r²SCAN-D4//ωB97X-D3(BJ) gives the homogeneous gas reaction WO2Cl2 + H → WO2Cl + HCl (abstraction by H) (remark: the same calculation in ωB97M-V missed its lab check on transition metals' reaction enthalpies; strong spin-orbit coupling is left out) a Δ_rH(298 K) of 27.6 kJ mol⁻¹. r²SCAN-D4//PBE0-D3(BJ) predicts that the gas-phase reaction Ir(MeCp)(chd) + NH3 → Ir(NH2)(chd) + MeCpH (chd: 1,3-cyclohexadiene) (remark: not checked against measurements) has a ΔH_rxn at 298 K of 174.2 kJ mol⁻¹. CCSD(T)//PBE0-D3(BJ) predicts that the gas-phase reaction Al(CH3)2Br → Al(CH3)Br + CH3 (remark: not checked against measurements) has a Δ_rH(298 K) of 343.1 kJ mol⁻¹. r²SCAN-D4//PBE0-D3(BJ) gives the gas-phase reaction RuH2(PF3)4 → Ru(PF3)4 + H2 (remark: not checked against measurements) a ΔH_rxn at 298 K of 152.8 kJ mol⁻¹. r²SCAN+rVV10//PBE0-D3(BJ) gives the gas-phase reaction Al(N(CH3)2)(CH3)2 → Al(CH3)2 + N(CH3)2 (remark: not checked against measurements) a Δ_rH(298 K) of 370.7 kJ mol⁻¹. ωB97M-V//ωB97X-D3(BJ) gives the gas-phase protolysis Ni(CH2CHCH2)Cp + N2H4 → Ni(NH2NH)Cp + CH3CHCH2 (remark: this method missed its lab check on transition metals' reaction enthalpies) a Δ_rH(298 K) of 21.7 kJ mol⁻¹, a reaction free energy ΔG at 100 °C and 1 bar of 12.8 kJ mol⁻¹, a reaction free energy ΔG at 200 °C and 1 bar of 10.5 kJ mol⁻¹, a reaction free energy ΔG at 300 °C and 1 bar of 8.2 kJ mol⁻¹ and a reaction free energy ΔG at 400 °C and 1 bar of 6.0 kJ mol⁻¹. PBE0-D3(BJ) predicts that the gas-phase reaction WOBr → WO + Br (remark: not checked against measurements; spin-orbit coupling is treated only roughly; a ground state's spin is unsure) has a Δ_rH(298 K) of 399.3 kJ mol⁻¹ and a ΔS_rxn (298 K, 1 bar) of 90 J/(mol K). r²SCAN-D4//PBE0-D3(BJ) gives the gas-phase reaction TeI2 + H2O → TeI(OH) + HI (remark: not checked against measurements) a ΔH_rxn at 298 K of 91.7 kJ mol⁻¹. r²SCAN-D4//PBE0-D3(BJ) gives the gas-phase reaction ZnH(tBu) → Zn + isobutane (remark: not checked against measurements) a ΔH_rxn at 298 K of -42.2 kJ mol⁻¹. PBE0-D3(BJ) predicts that the gas-phase reaction ZrCl3(OiPr) → ZrCl3(OH) + propene (remark: not checked against measurements) has a ΔH_rxn at 298 K of 90.1 kJ mol⁻¹ and a ΔS_rxn at 298 K and 1 bar of 167 J/(mol K). CCSD(T)//PBE0-D3(BJ) predicts that the gas-phase reaction AlH(N(CH3)2)2 → Al(N(CH3)2)2 + H (remark: not checked against measurements) has a Δ_rH(298 K) of 365.0 kJ mol⁻¹. PBE0-D3(BJ)//ωB97X-D3(BJ) gives the gas-phase ligand-exchange reaction TiF4 + BH3 → TiHF3 + BH2F (remark: not checked against measurements) a Δ_rH(298 K) of 47.2 kJ mol⁻¹. r²SCAN-D4//PBE0-D3(BJ) predicts that the gas-phase reaction PtI2 → PtI + I (remark: not checked against measurements; spin-orbit coupling is treated only roughly; the program warned about an electronic state) has a Δ_rH(298 K) of 271.3 kJ mol⁻¹. r²SCAN-D4//PBE0-D3(BJ) predicts that the gas-phase reaction SnH3(vinyl) → SnH2 + C2H4 (remark: not checked against measurements) has a ΔH_rxn at 298 K of 65.2 kJ mol⁻¹. r²SCAN-D4//ωB97X-D3(BJ) predicts that the gas-phase ligand exchange AlH(CH3)2 + BH3 → AlH2(CH3) + BH2CH3 (remark: not checked against measurements) has a Δ_rH(298 K) of -13.0 kJ mol⁻¹. PBE0-D3(BJ) gives the gas-phase reaction HfCp2Cl2 + HF → HfCp2FCl + HCl a ΔH_rxn at 298 K of -5.3 kJ mol⁻¹ and a ΔS_rxn at 298 K and 1 bar of 12 J/(mol K). PBE0-D3(BJ) gives the gas-phase reaction Pt(acac)2 → Pt(acac)(CH3) + CH3C(O)CHCO (acac: acetylacetonate) (remark: not checked against measurements) a Δ_rH(298 K) of 311.7 kJ mol⁻¹ and a ΔS_rxn (298 K, 1 bar) of 241 J/(mol K). PW6B95-D3(BJ)//ωB97X-D3(BJ) gives the gas-phase reaction Al(CH3)3 + Si(NH2)4 → Al(CH3)2(NH2) + Si(CH3)(NH2)3 (second reactant: a molecular model of an amino group; surface modeled: silicon nitride) (remark: not checked against measurements) a Δ_rH(298 K) of -29.7 kJ mol⁻¹. ωB97M(2)//PBE0-D3(BJ) gives the gas-phase reaction In(NMe2) → InH + MeN=CH2 (remark: not checked against measurements) a ΔH_rxn at 298 K of 148.0 kJ mol⁻¹. PBE0-D3(BJ) predicts that the gas-phase reaction V(NEtMe)4 + H2O → V(NEtMe)3(OH) + HNEtMe (remark: not checked against measurements) has a ΔH_rxn at 298 K of -27.7 kJ mol⁻¹ and a ΔS_rxn at 298 K and 1 bar of 38 J/(mol K). r²SCAN-D4//ωB97X-D3(BJ) predicts that the gas-phase reaction Si(CH3)3(OCH3) + cyclo[OSiH2OSiH2] → Si(CH3)3(OSiH2OSiH2OCH3) (second reactant: a molecular model of a siloxane ring of two Si; surface modeled: silica) (remark: not checked against measurements) has a Δ_rH(298 K) of -155.2 kJ mol⁻¹. PBE0-D3(BJ) gives the gas-phase reaction InEtCl2 → InHCl2 + C2H4 (remark: not checked against measurements) a ΔH_rxn at 298 K of 127.3 kJ mol⁻¹ and a ΔS_rxn at 298 K and 1 bar of 141 J/(mol K). r²SCAN-D4//ωB97X-D3(BJ) gives the gas-phase ligand-exchange reaction NbF5 + SiH2I2 → NbF4I + SiH2FI (remark: not checked against measurements) a Δ_rH(298 K) of -13.4 kJ mol⁻¹. optB88-vdW//PBE0-D3(BJ) predicts that the gas-phase reaction Al(N(CH3)2)2(acac) → Al(CH3C(O)CHC(CH2)O)(N(CH3)2) + HN(CH3)2 (acac: acetylacetonate) (remark: not checked against measurements) has a Δ_rH(298 K) of 180.5 kJ mol⁻¹.